First-principles data

Q: What does r2SCAN shifted to the HSE06 gap give for RbPaNb2O8 in P-3m1?
A: The direct absorption edge (α = 1 μm⁻¹) is 5.64 eV, the calculated absorption edge offset above E_g is 0.39 eV, the direct absorption edge (α = 10 μm⁻¹) is 5.72 eV, the coefficient of direct absorption for 589 nm light is 0.00 per μm and the ideal solar cell efficiency for a 0.5 μm thick absorber with direct absorption only is 0.0 %.

Q: What does r2SCAN+U shifted to the HSE06 gap give for CrF₆Mg in R3̄, #148?
A: The direct absorption edge (α = 1 μm⁻¹) is 3.29 eV, the calculated absorption edge offset above E_g is 0.17 eV, the direct absorption edge (α = 10 μm⁻¹) is 3.34 eV, the coefficient of direct absorption for 589 nm light is 0.00 per μm and the ideal solar cell efficiency for a 0.5 μm thick absorber with direct absorption only is 1.4 %.

Q: What does r2SCAN shifted to the HSE06 gap give for KNd(SO4)2 in P21/c (remark: 4f levels left out)?
A: The direct absorption edge (α = 1 μm⁻¹) is 7.55 eV, the calculated absorption edge offset above E_g is 0.05 eV, the direct absorption edge (α = 10 μm⁻¹) is 7.95 eV, the coefficient of direct absorption for 589 nm light is 0.00 per μm and the ideal solar cell efficiency for a 0.5 μm thick absorber with direct absorption only is 0.0 %.

Task: estimate the r2SCAN shifted to the HSE06 gap result for LiBF4 in P3121.
Answer: direct absorption edge (α = 1 μm⁻¹) 11.45 eV, calculated absorption edge offset above E_g 0.59 eV, direct absorption edge (α = 10 μm⁻¹) 11.85 eV, coefficient of direct absorption for 589 nm light 0.00 per μm and ideal solar cell efficiency for a 0.5 μm thick absorber with direct absorption only 0.0 %

Task: estimate the r2SCAN+rVV10 shifted to the HSE06 gap result for Br₆Li₂Th in P3̄1m, #162.
Answer: direct absorption edge (α = 1 μm⁻¹) 5.51 eV, calculated absorption edge offset above E_g 0.18 eV, direct absorption edge (α = 10 μm⁻¹) 5.65 eV, coefficient of direct absorption for 589 nm light 0.00 per μm and ideal solar cell efficiency for a 0.5 μm thick absorber with direct absorption only 0.0 %

Q: What does r2SCAN shifted to the HSE06 gap give for SrTm2O4 in Pnma (remark: 4f levels left out)?
A: The direct absorption edge (α = 1 μm⁻¹) is 6.10 eV, the calculated absorption edge offset above E_g is 0.72 eV, the direct absorption edge (α = 10 μm⁻¹) is 6.53 eV, the coefficient of direct absorption for 589 nm light is 0.00 per μm and the ideal solar cell efficiency for a 0.5 μm thick absorber with direct absorption only is 0.0 %.

Q: What does r2SCAN+rVV10 shifted to the HSE06 gap give for AgI₄NaTl₂ in P2/m, #10?
A: The direct absorption edge (α = 1 μm⁻¹) is 3.24 eV, the calculated absorption edge offset above E_g is 0.44 eV, the direct absorption edge (α = 10 μm⁻¹) is 3.44 eV, the coefficient of direct absorption for 589 nm light is 0.00 per μm and the ideal solar cell efficiency for a 0.5 μm thick absorber with direct absorption only is 3.8 %.

Task: estimate the r2SCAN+rVV10 shifted to the HSE06 gap result for CsP₂PuS₇ in P2₁/c, #14.
Answer: direct absorption edge (α = 1 μm⁻¹) 3.20 eV, calculated absorption edge offset above E_g 0.03 eV, direct absorption edge (α = 10 μm⁻¹) 5.09 eV, coefficient of direct absorption for 589 nm light 0.00 per μm and ideal solar cell efficiency for a 0.5 μm thick absorber with direct absorption only 1.9 %

Task: estimate the r2SCAN shifted to the HSE06 gap result for BiEuO₆Ra₂ in C2/m, #12.
Answer: direct absorption edge (α = 1 μm⁻¹) 3.36 eV, calculated absorption edge offset above E_g 0.14 eV, direct absorption edge (α = 10 μm⁻¹) 4.91 eV, coefficient of direct absorption for 589 nm light 0.00 per μm and ideal solar cell efficiency for a 0.5 μm thick absorber with direct absorption only 2.1 %

Task: estimate the r2SCAN+rVV10 shifted to the HSE06 gap result for C2H7O8P2Yb in P-1.
Answer: direct absorption edge (α = 1 μm⁻¹) 4.20 eV, calculated absorption edge offset above E_g 0.06 eV, direct absorption edge (α = 10 μm⁻¹) 4.31 eV, coefficient of direct absorption for 589 nm light 0.00 per μm and ideal solar cell efficiency for a 0.5 μm thick absorber with direct absorption only 0.0 %

Q: What does r2SCAN+U shifted to the HSE06 gap give for Ac₂CeCoO₆ in P2₁/c, #14?
A: The direct absorption edge (α = 1 μm⁻¹) is 3.77 eV, the calculated absorption edge offset above E_g is 0.48 eV, the direct absorption edge (α = 10 μm⁻¹) is 3.92 eV, the coefficient of direct absorption for 589 nm light is 0.00 per μm and the ideal solar cell efficiency for a 0.5 μm thick absorber with direct absorption only is 0.6 %.

Task: estimate the r2SCAN+U shifted to the HSE06 gap result for Ca₂MnO₃ in Immm, #71.
Answer: direct absorption edge (α = 1 μm⁻¹) 4.83 eV, calculated absorption edge offset above E_g 0.62 eV, direct absorption edge (α = 10 μm⁻¹) 5.64 eV, coefficient of direct absorption for 589 nm light 0.00 per μm and ideal solar cell efficiency for a 0.5 μm thick absorber with direct absorption only 0.0 %

Q: What does r2SCAN shifted to the HSE06 gap give for BaLa₄O₁₃Si₃ in P6₃, #173?
A: The direct absorption edge (α = 1 μm⁻¹) is 6.60 eV, the calculated absorption edge offset above E_g is 0.14 eV, the direct absorption edge (α = 10 μm⁻¹) is 6.97 eV, the coefficient of direct absorption for 589 nm light is 0.00 per μm and the ideal solar cell efficiency for a 0.5 μm thick absorber with direct absorption only is 0.0 %.

Task: estimate the r2SCAN+rVV10 shifted to the HSE06 gap result for Br₂Cl₆Hf in C2/c, #15.
Answer: direct absorption edge (α = 1 μm⁻¹) 3.90 eV, calculated absorption edge offset above E_g 0.39 eV, direct absorption edge (α = 10 μm⁻¹) 3.98 eV, coefficient of direct absorption for 589 nm light 0.00 per μm and ideal solar cell efficiency for a 0.5 μm thick absorber with direct absorption only 0.4 %

Q: What does r2SCAN shifted to the HSE06 gap give for Ag₂F₈Hg in P4/mcc, #124?
A: The direct absorption edge (α = 1 μm⁻¹) is 3.34 eV, the calculated absorption edge offset above E_g is 0.35 eV, the direct absorption edge (α = 10 μm⁻¹) is 3.69 eV, the coefficient of direct absorption for 589 nm light is 0.00 per μm and the ideal solar cell efficiency for a 0.5 μm thick absorber with direct absorption only is 1.9 %.

Q: What does r2SCAN shifted to the HSE06 gap give for lead(II) arsenate in R3̄m, #166?
A: The direct absorption edge (α = 1 μm⁻¹) is 4.41 eV, the calculated absorption edge offset above E_g is 0.14 eV, the direct absorption edge (α = 10 μm⁻¹) is 5.04 eV, the coefficient of direct absorption for 589 nm light is 0.00 per μm and the ideal solar cell efficiency for a 0.5 μm thick absorber with direct absorption only is 0.0 %.

Q: What does r2SCAN shifted to the HSE06 gap give for BaO₆PbSi₂ in Cmcm, #63?
A: The direct absorption edge (α = 1 μm⁻¹) is 5.84 eV, the calculated absorption edge offset above E_g is 0.70 eV, the direct absorption edge (α = 10 μm⁻¹) is 5.92 eV, the coefficient of direct absorption for 589 nm light is 0.00 per μm and the ideal solar cell efficiency for a 0.5 μm thick absorber with direct absorption only is 0.0 %.

Task: estimate the r2SCAN shifted to the HSE06 gap result for Li4TaNb3O12 in R3.
Answer: direct absorption edge (α = 1 μm⁻¹) 5.11 eV, calculated absorption edge offset above E_g 0.07 eV, direct absorption edge (α = 10 μm⁻¹) 5.33 eV, coefficient of direct absorption for 589 nm light 0.00 per μm and ideal solar cell efficiency for a 0.5 μm thick absorber with direct absorption only 0.0 %

Q: What does r2SCAN+rVV10 shifted to the HSE06 gap give for C11H8N2 in Fdd2?
A: The direct absorption edge (α = 1 μm⁻¹) is 3.91 eV, the calculated absorption edge offset above E_g is 0.05 eV, the direct absorption edge (α = 10 μm⁻¹) is 4.03 eV, the coefficient of direct absorption for 589 nm light is 0.00 per μm and the ideal solar cell efficiency for a 0.5 μm thick absorber with direct absorption only is 0.1 %.

Q: What does r2SCAN+rVV10 shifted to the HSE06 gap give for C₁₆H₂₀Br₄CdN₆O₈ in P1̄, #2?
A: The direct absorption edge (α = 1 μm⁻¹) is 5.04 eV, the calculated absorption edge offset above E_g is 0.21 eV, the direct absorption edge (α = 10 μm⁻¹) is 5.08 eV, the coefficient of direct absorption for 589 nm light is 0.00 per μm and the ideal solar cell efficiency for a 0.5 μm thick absorber with direct absorption only is 0.0 %.

Q: What does r2SCAN shifted to the HSE06 gap give for Ca₃Cr₂H₁₂ in P3̄m1, #164?
A: The direct absorption edge (α = 1 μm⁻¹) is 4.30 eV, the calculated absorption edge offset above E_g is 0.26 eV, the direct absorption edge (α = 10 μm⁻¹) is 4.61 eV, the coefficient of direct absorption for 589 nm light is 0.00 per μm and the ideal solar cell efficiency for a 0.5 μm thick absorber with direct absorption only is 0.0 %.

Q: What does r2SCAN shifted to the HSE06 gap give for CmSb₃O₉ in Cmcm, #63?
A: The direct absorption edge (α = 1 μm⁻¹) is 4.21 eV, the calculated absorption edge offset above E_g is 0.86 eV, the direct absorption edge (α = 10 μm⁻¹) is 5.03 eV, the coefficient of direct absorption for 589 nm light is 0.00 per μm and the ideal solar cell efficiency for a 0.5 μm thick absorber with direct absorption only is 0.2 %.

Q: What does r2SCAN+rVV10 shifted to the HSE06 gap give for H₃ILiN in Cmc2₁, #36?
A: The direct absorption edge (α = 1 μm⁻¹) is 5.31 eV, the calculated absorption edge offset above E_g is 0.06 eV, the direct absorption edge (α = 10 μm⁻¹) is 5.99 eV, the coefficient of direct absorption for 589 nm light is 0.00 per μm and the ideal solar cell efficiency for a 0.5 μm thick absorber with direct absorption only is 0.0 %.

Task: estimate the r2SCAN shifted to the HSE06 gap result for AlCLi₂O₇P in P2₁/m, #11.
Answer: direct absorption edge (α = 1 μm⁻¹) 7.80 eV, calculated absorption edge offset above E_g 0.06 eV, direct absorption edge (α = 10 μm⁻¹) 8.71 eV, coefficient of direct absorption for 589 nm light 0.00 per μm and ideal solar cell efficiency for a 0.5 μm thick absorber with direct absorption only 0.0 %